Simulation summary

MgY₂GeO₆ (R3̄), neutral magnesium vacancy (V_Mg), 40-site supercell
functional: SOGGA
net spin moment of the cell: 2 μB
largest spin moment on one atom: 0.152 μB